Within r2SCAN+rVV10, C12H20N2O5 [P-1, No. 2] is found to have a N 2p orbital occupancy per atom of 3.5 and a centroid of the occupied N 2p PDOS (E_VBM = 0) of -5.91 eV.

Within r2SCAN meta-GGA, PbMnRh2 [Fm-3m, No. 225] is found to have a Pb 6p orbital occupancy per atom of 2.8 and a lead 6p band centre (filled states only, Fermi level at zero) of -4.26 eV.

Fe2TmO4 [C2/m, No. 12] was studied in r2SCAN+U, where its Tm 5d orbital occupancy per atom equals 1.2, its thulium 5d band centre (filled states only, Fermi level at zero) equals -5.21 eV, its Fe 3d orbital occupancy per atom equals 5.9, its iron 3d band centre (filled states only, Fermi level at zero) equals -6.03 eV, its O 2p orbital occupancy per atom equals 5.1 and its oxygen 2p band centre (filled states only, Fermi level at zero) equals -4.82 eV.

Y8CuGa2 [C2/m] was studied in r2SCAN meta-GGA, where its Ga 4p orbital occupancy per atom equals 2.6 and its gallium 4p band centre (filled states only, Fermi level at zero) equals -1.73 eV.

Ho6Ni2Ga [Immm] was studied in r2SCAN meta-GGA, where its Ho 5d orbital occupancy per atom equals 2.1, its holmium 5d band centre (filled states only, Fermi level at zero) equals -1.65 eV, its Ni 3d orbital occupancy per atom equals 8.8, its nickel 3d band centre (filled states only, Fermi level at zero) equals -2.16 eV, its Ga 4s orbital occupancy per atom equals 1.2 and its gallium 4s band centre (filled states only, Fermi level at zero) equals -6.31 eV.

Ga3ZnPt2 [Pmc2_1, No. 26] was studied in r2SCAN meta-GGA, where its Pt 5d orbital occupancy per atom equals 9.0, its platinum 5d band centre (filled states only, Fermi level at zero) equals -4.23 eV, its Zn 3d orbital occupancy per atom equals 10, its zinc 3d band centre (filled states only, Fermi level at zero) equals -7.76 eV, its Ga 4s orbital occupancy per atom equals 1.1 and its gallium 4s band centre (filled states only, Fermi level at zero) equals -7.28 eV.

PbVO6P [P2_1/c, No. 14] was studied in r2SCAN meta-GGA, where its Pb 6s orbital occupancy per atom equals 1.9, its centroid of the occupied Pb 6s PDOS (E_VBM = 0) equals -4.68 eV, its Pb 6p orbital occupancy per atom equals 0.8, its centroid of the occupied Pb 6p PDOS (E_VBM = 0) equals -3.48 eV, its V 3d orbital occupancy per atom equals 2.9 and its centroid of the occupied V 3d PDOS (E_VBM = 0) equals -3.36 eV.

C20H12O5W [P-1, No. 2] was studied in r2SCAN+rVV10, where its W 5d orbital occupancy per atom equals 5.0, its centroid of the occupied W 5d PDOS (E_VBM = 0) equals -2.52 eV, its H 1s orbital occupancy per atom equals 0.7, its centroid of the occupied H 1s PDOS (E_VBM = 0) equals -6.39 eV, its C 2p orbital occupancy per atom equals 2.7 and its centroid of the occupied C 2p PDOS (E_VBM = 0) equals -5.50 eV.

AuCuSb [P4/nmm, No. 129] was studied in r2SCAN meta-GGA, where its Cu 3d orbital occupancy per atom equals 9.8, its copper 3d band centre (filled states only, Fermi level at zero) equals -3.16 eV, its Au 5d orbital occupancy per atom equals 9.7, its gold 5d band centre (filled states only, Fermi level at zero) equals -4.96 eV, its Sb 5s orbital occupancy per atom equals 1.8 and its antimony 5s band centre (filled states only, Fermi level at zero) equals -9.52 eV.

InRu4Ti5 [P4/mmm, No. 123] was studied in r2SCAN meta-GGA, where its In 5p orbital occupancy per atom equals 2.5 and its indium 5p band centre (filled states only, Fermi level at zero) equals -3.41 eV.

Y2Zn2Ga [C2/m] was studied in r2SCAN meta-GGA, where its Ga 4p orbital occupancy per atom equals 3.1 and its gallium 4p band centre (filled states only, Fermi level at zero) equals -2.24 eV.

Fe4CoPd15 [P4/mmm] was studied in r2SCAN meta-GGA, where its Fe 3d orbital occupancy per atom equals 6.3, its iron 3d band centre (filled states only, Fermi level at zero) equals -4.11 eV, its Co 3d orbital occupancy per atom equals 7.5, its cobalt 3d band centre (filled states only, Fermi level at zero) equals -2.66 eV, its Pd 4d orbital occupancy per atom equals 9.3 and its palladium 4d band centre (filled states only, Fermi level at zero) equals -2.96 eV.

VW3Mo4 [Pmmm] was studied in r2SCAN meta-GGA, where its V 3d orbital occupancy per atom equals 3.8, its vanadium 3d band centre (filled states only, Fermi level at zero) equals -1.87 eV, its W 5d orbital occupancy per atom equals 4.8, its tungsten 5d band centre (filled states only, Fermi level at zero) equals -3.01 eV, its Mo 4d orbital occupancy per atom equals 5.3 and its molybdenum 4d band centre (filled states only, Fermi level at zero) equals -2.82 eV.

FeBaAsO [P4/nmm, No. 129] was studied in r2SCAN meta-GGA, where its Ba 5p orbital occupancy per atom equals 5.8, its barium 5p band centre (filled states only, Fermi level at zero) equals -10.67 eV, its Fe 3d orbital occupancy per atom equals 6.6, its iron 3d band centre (filled states only, Fermi level at zero) equals -3.27 eV, its As 4s orbital occupancy per atom equals 1.8 and its arsenic 4s band centre (filled states only, Fermi level at zero) equals -11.14 eV.

LaAu2Ga2 [I4/mmm] was studied in r2SCAN meta-GGA, where its La 5d orbital occupancy per atom equals 2.0, its lanthanum 5d band centre (filled states only, Fermi level at zero) equals -2.42 eV, its La 4f orbital occupancy per atom equals 0.2, its lanthanum 4f band centre (filled states only, Fermi level at zero) equals -1.79 eV, its Au 5d orbital occupancy per atom equals 9.5 and its gold 5d band centre (filled states only, Fermi level at zero) equals -5.22 eV.

LiRa4Bi3O12 [Im-3m] was studied in r2SCAN meta-GGA, where its Bi 6s orbital occupancy per atom equals 1.0, its centroid of the occupied Bi 6s PDOS (E_VBM = 0) equals -8.45 eV, its Bi 6p orbital occupancy per atom equals 1.1, its centroid of the occupied Bi 6p PDOS (E_VBM = 0) equals -3.67 eV, its O 2p orbital occupancy per atom equals 5.1 and its centroid of the occupied O 2p PDOS (E_VBM = 0) equals -1.39 eV.